Simulation summary

Li2WO4 [C2]; r²SCAN; total magnetic moment per atom 0.00 μB/atom
SrMnO2 [P2/m, no. 10]; r2SCAN+U; total magnetic moment per atom 0.00 μB/atom
CsKFe2O4 [P2221]; r²SCAN; ρ 4.23 g cm⁻³; decomposition energy (negative if stable) 7 meV/atom; E_coh 4.56 eV atom⁻¹
T′-phase Nd2CuO4; r²SCAN; ρ 7.23 g cm⁻³; decomposition energy (negative if stable) -19 meV/atom; vs lab value: density 7.3 g/cm³ (tetragonal)
AlTiN2 [R-3m]; GGA-PBE; ρ 4.71 g cm⁻³; decomposition energy (negative if stable) 206 meV/atom; E_coh 6.16 eV atom⁻¹; N(EF) 0.34 per eV per atom
Tl2SnTe2 [Cm, no. 8], no spin; r2SCAN+rVV10; theoretical band gap Eg 0.56 eV
Ba2CoMoO6 [Fm-3m], transition: Néel; r2SCAN+U fit to orders; Curie-Weiss temperature from energy mapping -39 K; spin-wave bandwidth (total-energy mapping method) 6 meV
Rb4EuSi2Te6 [R3, no. 146]; GGA-PBE; formation energy -0.86 eV atom⁻¹
SrVHO2 [P4/mmm, no. 123]; r2SCAN fit to orders; spin-wave bandwidth (total-energy mapping method) 179 meV; Curie-Weiss temperature from energy mapping -551 K; magnon velocity from energy mapping 67.5 km s⁻¹
Li5AuBi2 [I-42d, no. 122]; r2SCAN+rVV10; G 17.7 GPa; elastic modulus (E) 45.5 GPa
TiNbSi [I4/mmm, no. 139]; r²SCAN; max. atomic moment 0.37 Bohr magnetons; magnetisation μ0M 0.12 T; absolute DOS spin polarization at EF 30 %; energy of the lowest non-ferromagnetic order relative to the ferromagnetic state -0.1 meV per magnetic atom
LiCuSc2S4 [P2/m, no. 10]; r²SCAN; formation energy -1.69 eV atom⁻¹